{"compound": "monoclinic GaKRb2Br4", "space_group": "P2/m, no. 10", "method": "r²SCAN+SOC", "spin-orbit-induced spin splitting in the valence band [meV]": 0.00, "α (VB spin splitting) [eV Å]": 0.00, "CB spin splitting [meV]": 0.00, "conduction band spin splitting parameter αc [eV Å]": 0.00}
{"compound": "monoclinic HfSc2K3Te6", "space_group": "C2/m, no. 12", "method": "r²SCAN+rVV10", "3p orbital population per K atom (occupied states)": 6.0, "normalized first moment of the occupied K 3p projected density of states about EF [eV]": -15.55, "3d orbital population per Sc atom (occupied states)": 1.7, "normalized first moment of the occupied Sc 3d projected density of states about EF [eV]": -3.16, "5d orbital population per Hf atom (occupied states)": 2.8, "5s orbital population per Te atom (occupied states)": 1.8}
{"compound": "rhombohedral MgBa2B6O12", "space_group": "R-3, no. 148", "method": "r²SCAN", "electron effective mass [m₀]": 0.56}
{"compound": "C14H18Cl2N2Pt", "space_group": "P21/c", "method": "r²SCAN+rVV10", "average Bader volume of N [Å^3]": 11.7, "average Bader volume of H [Å^3]": 6.1, "average Bader volume of Pt [Å^3]": 20.5, "average Bader volume of C [Å^3]": 10.3, "average Bader volume of Cl [Å^3]": 30.2}